First-principles data

Crystal & Symmetry & Functional & Lattice constant c [Å] \\
\hline
Tl2SnTe5 & Fmmm & GGA-PBEsol & 15.03 \\